HSE06 ΔSCF on r2SCAN geometries run on amorphous ternary oxide containing gallium and zinc in a mole ratio of 1 to 5, random atom, free of defects (remark: not checked against measurements; a learned potential made the glass) finished: core-level Ga 2p binding-energy shift (relative to its element's mean in the defect-free film, mean over 14 sites) = 0.05 eV, core-level Ga 2p binding-energy shift (relative to its element's mean in the defect-free film, lowest of 14 sites) = -0.31 eV, core-level Ga 2p binding-energy shift (relative to its element's mean in the defect-free film, highest of 14 sites) = 0.21 eV, scatter (1σ) of the core-level Ga 2p binding-energy shift (over 14 sites) = 0.16 eV, core-level O 1s binding-energy shift (relative to its element's mean in the defect-free film, mean over 56 sites) = 0.11 eV, core-level O 1s binding-energy shift (relative to its element's mean in the defect-free film, lowest of 56 sites) = -0.56 eV
r2SCAN ΔSCF run on amorphous ternary oxide containing gallium and zinc in a mole ratio of 5 to 1, Ga atom (neighbours O at 1.82, 1.86, 1.90 and 1.94 Å; nearest metal Ga at 2.94 Å; 2.2 Å from the defect) at an O vacancy (charge +2; the missing O was bonded to 3 Ga; nearest metals Ga at 2.2 Å, Ga at 2.3 Å, Ga at 2.4 Å, Ga at 2.9 Å and Ga at 3.3 Å) (remark: not checked against measurements; a learned potential made the glass; without the cell's charged background, about 0.2 eV higher per unit of positive charge) finished: core-level Ga 2p binding-energy shift (relative to its element's mean in the defect-free film) = 0.52 eV
LAK ΔSCF on r2SCAN geometries run on low-density amorphous InGaZnO₄ (5.53 g/cm³), Ga atom (neighbours O at 1.83, 1.88 and 1.94 Å; H at 1.56 Å; nearest metal Zn at 3.02 Å; 1.56 Å from the defect) at an O vacancy with one H 2.7 Å away (charge -1; as H on metal; the missing O was bonded to 1 Ga and 2 Zn; the metals nearest to the vacant site are Ga at 1.4 Å, Zn at 1.8 Å, Ga at 2.9 Å, Zn at 3.4 Å and Ga at 3.7 Å) (remark: not checked against measurements; a learned potential made the glass; metals trap two of the electrons, and in HSE06 such forms are almost never as stable as charge +1; without the cell's charged background, about 0.2 eV higher per unit of positive charge) finished: core-level Ga 2p binding-energy shift (relative to its element's mean in the defect-free film) = -0.13 eV
r2SCAN ΔSCF on HSE06 geometries run on Al2O3 on cation-terminated In0.5Ga0.5As(001), Ga atom (bonded to 1 O at 1.84 Å, 1 F at 1.87 Å and 2 As at 2.45 to 2.54 Å; bonded to the added F; 0.6 Å into the In0.5Ga0.5As from the interface) at a Ga dangling bond (backed by two As and one O) with added F (charge 0; at the interface) in a stack (remark: atoms' shifts narrowly missed their lab check; one small model of the interface; the alloy is an ordered stand-in) finished: core-level Ga 2p binding-energy shift (relative to the mean line inside the In0.5Ga0.5As without the defect) = 0.03 eV
LAK ΔSCF on r2SCAN geometries run on amorphous In-Ga-Zn oxide (In:Ga:Zn = 1:4:1), Ga atom (with a share of the trapped electrons; neighbours O at 1.88, 1.90 and 1.91 Å; nearest metal Ga at 2.44 Å; 2.62 Å from the defect) at an O vacancy holding one H (charge -1; as H on metal; the missing O was bonded to 1 In, 2 Ga and 1 Zn; nearest metals Ga at 1.7 Å, Zn at 2.1 Å, In at 2.3 Å, Ga at 2.6 Å and Ga at 3.4 Å) (remark: not checked against measurements; a learned potential made the glass; metals trap two of the electrons, and in HSE06 such forms are almost never as stable as charge +1; includes a lasting rearrangement of the glass; without the cell's charged background, about 0.2 eV higher per unit of positive charge) finished: core-level Ga 2p binding-energy shift (relative to its element's mean in the defect-free film) = -0.36 eV
r2SCAN ΔSCF run on amorphous In-Ga-Zn oxide (In:Ga:Zn = 5:1:6), Ga atom (with a share of the trapped electrons; neighbours O at 1.84, 1.86 and 1.94 Å; nearest metal Zn at 2.65 Å; 1.41 Å from the defect) at an O vacancy (charge 0; the missing O was bonded to 1 In, 1 Ga and 2 Zn; nearest metals Ga at 1.4 Å, Zn at 1.6 Å, Zn at 1.7 Å, In at 2.7 Å and Zn at 3.3 Å) (remark: not checked against measurements; a learned potential made the glass) finished: core-level Ga 2p binding-energy shift (relative to its element's mean in the defect-free film) = 0.01 eV
r2SCAN ΔSCF on HSE06 geometries run on Al2O3 on Al0.25Ga0.75N(0001), Ga atom (bonded to 3 N at 1.93 to 1.95 Å and 1 O at 1.94 Å; bonded to the added O; 1.6 Å into the Al0.25Ga0.75N from the interface at the N face (000-1) of Al0.25Ga0.75N) at an N dangling bond (backed by two Ga and one Al) with O in place of the N (charge 0; 1.2 Å into the Al0.25Ga0.75N from the interface at the N face (000-1) of Al0.25Ga0.75N) in a stack (remark: atoms' shifts narrowly missed their lab check; one small model of the interface; the glass has partly ordered) finished: core-level Ga 2p binding-energy shift (relative to the same atom without the defect) = 0.24 eV
HSE06 ΔSCF on r2SCAN geometries run on zinc-blende GaAs [F4̄3m], Pt at an interstitial site, charge 0, atom: Ga with 4 As at 2.41 to 2.64 Å and 1 Pt at 2.46 Å, 2.5 Å from the defect (remark: such values missed their lab check, which had only other elements; one k-point can split like atoms by about 0.3 eV) finished: core-level Ga 2p binding-energy shift (relative to the perfect crystal) = -0.12 eV
PBEsol ΔSCF on HSE06 geometries run on a-Al₂O₃/β-Ga₂O₃(2̄01), Ga atom (bonded to 3 O at 1.93 to 2.13 Å; 1.5 Å from the defect's centre; 3.8 Å into the β-Ga2O3 from the interface) at an O vacancy (charge 0; 3.1 Å into the β-Ga2O3 from the interface) in a stack (remark: atoms' shifts narrowly missed their lab check; one small model of the interface; the glass has partly ordered) finished: core-level Ga 2p binding-energy shift (relative to the same atom without the defect) = -0.83 eV, initial-state part of the Ga 2p shift (relative to the same atom without the defect) = -0.09 eV, final-state (screening) part of the Ga 2p shift (relative to the same atom without the defect) = -0.74 eV
r2SCAN ΔSCF run on 4H-SiC [P63mc], Ga on Si's site next to Ti on Si's site, 4H polytype, charge -1, on the Si site with 4 C at 1.89 to 1.90 Å and the Si site with 4 C at 1.88 to 1.89 Å, atom: Ga with 4 C at 2.00 to 2.01 Å, part of the defect (remark: such values missed their lab check, which had only other elements) finished: core-level Ga 2p binding-energy shift (relative to Ga on Si's site at charge -1) = 0.09 eV, initial-state part of the Ga 2p shift (relative to Ga on Si's site at charge -1) = 0.12 eV, final-state (screening) part of the Ga 2p shift (relative to Ga on Si's site at charge -1) = -0.03 eV
HSE06 ΔSCF on r2SCAN geometries run on amorphous ternary oxide containing indium and gallium in a mole ratio of 1 to 2, Ga atom (with a share of the trapped electrons; neighbours O at 1.83, 1.84 and 1.92 Å; nearest metal In at 2.54 Å; 3.7 Å from the defect) at interstitial H (charge -1; as a hydroxyl; nearest metals Ga at 2.4 Å, Ga at 2.4 Å, Ga at 2.5 Å, In at 2.6 Å and Ga at 3.1 Å) (remark: not checked against measurements; a learned potential made the glass; metals trap two of the electrons, and in HSE06 such forms are almost never as stable as charge +1; includes a lasting rearrangement of the glass; without the cell's charged background, about 0.2 eV higher per unit of positive charge) finished: core-level Ga 2p binding-energy shift (relative to its element's mean in the defect-free film) = -0.65 eV
LAK ΔSCF on r2SCAN geometries run on amorphous In-Ga oxide (In:Ga = 1:5), Ga atom (with a share of the trapped electrons; neighbours O at 1.89, 1.89 and 1.94 Å; nearest metal Ga at 2.49 Å; 4.55 Å from the defect) at an O vacancy holding one H (charge -1; as H on metal; the missing O was bonded to 3 Ga; nearest metals Ga at 1.6 Å, Ga at 1.8 Å, Ga at 2.5 Å, Ga at 3.4 Å and Ga at 3.6 Å) (remark: not checked against measurements; a learned potential made the glass; metals trap two of the electrons, and in HSE06 such forms are almost never as stable as charge +1; without the cell's charged background, about 0.2 eV higher per unit of positive charge) finished: core-level Ga 2p binding-energy shift (relative to its element's mean in the defect-free film) = -0.52 eV
r2SCAN ΔSCF run on amorphous InGaZnO_x (In/Ga/Zn molar ratio 4/1/1), Ga atom (neighbours O at 1.82, 1.83, 1.84 and 1.98 Å; nearest metal Ga at 3.11 Å; 2.52 Å from the defect) at interstitial H (charge +1; as a hydroxyl; nearest metals Zn at 2.4 Å, Ga at 2.5 Å, In at 2.6 Å, In at 2.8 Å and In at 2.9 Å) (remark: not checked against measurements; a learned potential made the glass; without the cell's charged background, about 0.2 eV higher per unit of positive charge) finished: core-level Ga 2p binding-energy shift (relative to its element's mean in the defect-free film) = 0.58 eV
HSE06 ΔSCF on r2SCAN geometries run on amorphous InGaZnO_x (In/Ga/Zn molar ratio 3/2/1), Ga atom (neighbours O at 1.83, 1.88 and 1.89 Å; H at 1.64 Å; nearest metal In at 3.08 Å; 1.64 Å from the defect) at an O vacancy holding two H (charge +2; as one H on metal and a hydroxyl; the missing O was bonded to 2 In and 2 Ga; nearest metals Ga at 1.7 Å, In at 2.3 Å, In at 2.4 Å, Ga at 2.6 Å and In at 3.5 Å) (remark: not checked against measurements; a learned potential made the glass; without the cell's charged background, about 0.2 eV higher per unit of positive charge) finished: core-level Ga 2p binding-energy shift (relative to its element's mean in the defect-free film) = 0.29 eV
PBEsol ΔSCF on HSE06 geometries run on fully strained Al₀.₂₅Ga₀.₇₅N epilayer on GaN(0001), Ga atom (bonded to 3 N at 1.93 to 1.94 Å; 2.0 Å from the defect's centre; 1.6 Å into the Al0.25Ga0.75N from the interface at the Ga face (0001) of GaN) at an N vacancy (charge +1; 1.0 Å into the Al0.25Ga0.75N from the interface at the Ga face (0001) of GaN) in a stack (remark: atoms' shifts narrowly missed their lab check; one small model of the interface; the alloy is an ordered stand-in) finished: core-level Ga 2p binding-energy shift (relative to the same atom without the defect) = 0.53 eV, initial-state part of the Ga 2p shift (relative to the same atom without the defect) = 0.92 eV, final-state (screening) part of the Ga 2p shift (relative to the same atom without the defect) = -0.39 eV
PBEsol ΔSCF on HSE06 geometries run on HfO₂ film on the GaN(0001) substrate, Ga atom (bonded to 3 N at 1.92 to 1.95 Å and 1 O at 1.97 Å; 4.0 Å from the defect's centre; 0.9 Å into the GaN from the interface at the Ga face (0001) of GaN) at an O vacancy (charge +2; 2.5 Å into the amorphous HfO2 from the interface at the Ga face (0001) of GaN) in a stack (remark: atoms' shifts narrowly missed their lab check; one small model of the interface) finished: core-level Ga 2p binding-energy shift (relative to the same atom without the defect) = 0.57 eV, initial-state part of the Ga 2p shift (relative to the same atom without the defect) = 0.57 eV, final-state (screening) part of the Ga 2p shift (relative to the same atom without the defect) = 0.00 eV